FeB-type titanium monosilicide, neutral Ti monovacancy (V_Ti), 32-atom host supercell by GGA-PBEsol => electronic DOS in a window of about ±0.4 eV centered on the Fermi energy 0.483 states/eV per atom
B2 CoFe (Pm3̄m), neutral Fe on the Co site (Fe_Co), 32-atom host supercell by GGA-PBEsol (remark: doubtful) => electronic DOS in a window of about ±0.4 eV centered on the Fermi energy 0.711 states/eV per atom, spin polarization ratio near the Fermi energy -50.34 %